Calculated properties

compound; symmetry; case; theory; remark; result
InGaZnO4 in the amorphous phase; -; "In atom (bonded to 4 O and 1 H; to 6 O without the defect; 1.95 Å from the defect) at an O vacancy holding two H (charge 0; as two H on metals; the missing O was bonded to 3 In and 1 Zn; nearest metals In at 2.1 Å, In at 2.3 Å, Zn at 2.3 Å, In at 2.4 Å and Zn at 2.9 Å)"; r2SCAN meta-GGA; "not checked against measurements; a learned potential made the glass; includes a lasting rearrangement of the glass; with the core hole its sign may differ"; "initial-state In 1s binding energy relative to the average for indium in the defect-free film 0.36 eV; defect-induced initial-state shift in the In 1s binding energy of the same atom 0.05 eV"
α-quartz SiO2; P3221; C on Si's site next to Hf on Si's site, charge 0, C1 symmetry, local vibrational mode: the 2nd highest of 5, in a phonon gap; PBEsol at r2SCAN's lattice; "its lab check passed, but had no case like this; the structure may be metastable in r2SCAN"; harmonic frequency 995 cm^-1
dimerized Si(100)-(2×1) with one terminal Si-H bond per dimer atom; -; "etch step (*Si)SiH3 → *SiH + SiH2(g) (SiH2 leaving; once the site has reacted with 2 H2), 1.18 nm² surface cell"; r2SCAN+rVV10; may include the relief of strain in an etched pit; zero-point correction to the reaction energy (to the separated products) -0.17 eV
c-BN; -; W-for-B substitution, charge-neutral paramagnetic centers with 1 unpaired electron, N_def = 1×10^20 cm^-3; HSE06 (partly with r2SCAN force constants) + T-matrix and Boltzmann transport; "the same calculation in r2SCAN missed its lab check; leaves out scattering by the defect's spin or reorientation; from a small supercell, whose images affect the defect strongly; the force constants are rough"; "average inverse relaxation time for phonon-defect scattering at 3 THz (force-constant change ΔK only) 0.72 ns⁻¹; average inverse relaxation time for phonon-defect scattering at 4 THz (force-constant change ΔK only) 2.9 ns⁻¹; average inverse relaxation time for phonon-defect scattering at 6 THz (force-constant change ΔK only) 90 ns⁻¹; average inverse relaxation time for phonon-defect scattering at 8 THz (force-constant change ΔK only) 170 ns⁻¹; average inverse relaxation time for phonon-defect scattering at 12 THz (force-constant change ΔK only) 180 ns⁻¹; average inverse relaxation time for phonon-defect scattering at 16 THz (force-constant change ΔK only) 160 ns⁻¹"
elementary step BH2Cl* + * → BH2* + Cl* on Rh(111); -; -; harmonic transition-state theory on RPBE//rev-vdW-DF2; -; "base-10 logarithm of the forward reaction rate constant in s⁻¹ at 200 °C 7.3; base-10 logarithm of the forward reaction rate constant in s⁻¹ at 300 °C 8.2; base-10 logarithm of the forward reaction rate constant in s⁻¹ at 400 °C 8.9; log10 of the site-normalized backward rate constant in s⁻¹ at unit coverages, 300 °C 6.0; log10 of the reaction probability per incident gas molecule at 300 °C 0.0"
a-HfO2 with a surface OH coverage of 6.7 per nm²; -; "reaction O-H* + Hf(OtBu)4 → O-Hf(OtBu)3* + tBuOH (Hf(OtBu)4 = tetrakis(tert-butoxo)hafnium) at a full inhibitor layer of butylphosphonic acid (bound by BuPO3H2 + OH* → PC4H10O3* + H2O; 3.3 per nm²), 1.19 nm² supercell"; HSE06-D3(BJ)//r2SCAN+rVV10; "not checked against measurements; from a constrained structure, not a true saddle; one patch of a glass that a learned potential made; other bonds change too"; "transition-state energy relative to the separated reactants 6.37 eV; ΔETS = ETS(with inhibitor) − ETS(without inhibitor), best site on each surface 8.50 eV"
cyclo[C(C(C)(CH3))CHCHC(CH2)CHCH]* + O* → cyclo[C(C(C)(CH3))CHCC(CH2)CHCH]* + OH* on Ru(0001); -; -; rev-vdW-DF2; -; "breaking C-H bond distance at the TS 1.56 Å; TS H···O distance (bond formation) 1.17 Å; transition-state imaginary-mode wavenumber with immobile slab atoms, sign dropped 1250 cm^-1; Q_ads^TS (Bader, net) -1.76 e; ΔZPE‡ (forward) -0.19 eV"
gaseous (CF3)2CHOH; -; name: hexafluoroisopropanol; B2GP-PLYP-D3(BJ)//ωB97X-D3(BJ); not checked against measurements; EA_ad (rearranged anion structure) 0.30 eV
amorphous InGaZnO_x (In/Ga/Zn molar ratio 3/1/1); -; "In atom (bonded to 5 O; 2.69 Å from the defect) at interstitial H (charge -1; as a hydroxyl; nearest metals Ga at 2.5 Å, In at 2.7 Å, In at 3.0 Å, In at 3.0 Å and In at 3.3 Å)"; r2SCAN meta-GGA; "not checked against measurements; a learned potential made the glass; it may ionize in a larger cell; metals trap two of the electrons, and in HSE06 such forms are almost never as stable as charge +1; includes a lasting rearrangement of the glass; without the cell's charged background, about 0.2 eV higher per unit of positive charge; with the core hole its sign may differ"; "initial-state In 1s binding energy relative to the average for indium in the defect-free film 0.24 eV; defect-induced initial-state shift in the In 1s binding energy of the same atom -0.08 eV"